the gas-phase reaction SiCl4(AsH3) → SiCl4 + AsH3
functional: PBE0-D3(BJ)
remark: a ligand is only loosely held
Si-As distance to the leaving ligand in the reactant: 4.204 Å
total Wiberg-Mayer bond order to the leaving ligand: 0.00
Bader charge on the leaving ligand in the reactant: 0.00 e
electronic dissociation energy to unrelaxed fragments: 9 kJ/mol